intermetallic MnRh4Al3 (Pmmm, orthorhombic)
functional: r2SCAN
Rh–Al nearest-neighbor distance: 2.54 Å
Mn–Rh nearest-neighbor distance: 2.59 Å

potassium actinium neptunium oxide (K4AcNp3O12) (C2/m, monoclinic)
functional: r²SCAN+U
Np–O nearest-neighbor distance: 1.94 Å
Ac–O nearest-neighbor distance: 2.41 Å
K–O nearest-neighbor distance: 2.83 Å

barium strontium copper arsenide (BaSrCu2As4) (Amm2, orthorhombic)
functional: r2SCAN
Cu–As nearest-neighbor distance: 2.45 Å
Sr–As nearest-neighbor distance: 3.28 Å
Ba–As nearest-neighbor distance: 3.32 Å

Co2HAsO6 (P1, triclinic)
functional: r²SCAN+U
H–O nearest-neighbor distance: 0.98 Å
As–O nearest-neighbor distance: 1.78 Å
Co–O nearest-neighbor distance: 1.88 Å

Zr3CoNiPdAl3 (P-6, hexagonal)
functional: r2SCAN
Ni–Al nearest-neighbor distance: 2.44 Å
Zr–Co nearest-neighbor distance: 2.65 Å
Pd–Al nearest-neighbor distance: 2.70 Å

intermetallic VCo2Ni (P4/mmm, tetragonal)
functional: r2SCAN
Co–Ni nearest-neighbor distance: 2.48 Å
V–Co nearest-neighbor distance: 2.48 Å

cesium rubidium tungsten sulfide (CsRbWS4) (P21/m, monoclinic)
functional: r²SCAN+rVV10
W–S nearest-neighbor distance: 2.19 Å
Rb–S nearest-neighbor distance: 3.30 Å
Cs–S nearest-neighbor distance: 3.58 Å

SnGeS4 (C2/m, monoclinic)
functional: r²SCAN+rVV10
Ge–S nearest-neighbor distance: 2.42 Å
Sn–S nearest-neighbor distance: 2.54 Å

NaBa3RuIrO9 (P63mc, hexagonal)
functional: r2SCAN
Ru–O nearest-neighbor distance: 1.85 Å
Ir–O nearest-neighbor distance: 1.87 Å
Na–O nearest-neighbor distance: 2.22 Å
Ba–O nearest-neighbor distance: 2.93 Å

MnF4 (C2/c)
functional: r²SCAN+U+rVV10
Mn–F nearest-neighbor distance: 1.70 Å

Ti2Te3 (R-3c)
functional: r²SCAN+rVV10
Ti–Te nearest-neighbor distance: 2.79 Å

lithium zinc indium sulfide (LiZn2InS4) (I-42m, tetragonal)
functional: r2SCAN
Zn–S nearest-neighbor distance: 2.35 Å
Li–S nearest-neighbor distance: 2.39 Å
In–S nearest-neighbor distance: 2.47 Å

scandium sulfide (Sc7S) (Cmcm, orthorhombic)
functional: r2SCAN
Sc–S nearest-neighbor distance: 2.70 Å
dNN(Sc–Sc): 3.04 Å

(H3O)K(HSO4)2 (P21/c, monoclinic)
functional: r2SCAN
H–O nearest-neighbor distance: 1.00 Å
S–O nearest-neighbor distance: 1.44 Å
K–O nearest-neighbor distance: 2.70 Å

uranium rhenium silicide (U4Re7Si6) (Im-3m, cubic)
functional: r2SCAN
Re–Si nearest-neighbor distance: 2.56 Å
U–Re nearest-neighbor distance: 2.91 Å

strontium palladium oxide (SrPdO3) (R-3c, rhombohedral)
functional: r2SCAN
Pd–O nearest-neighbor distance: 2.02 Å
Sr–O nearest-neighbor distance: 2.42 Å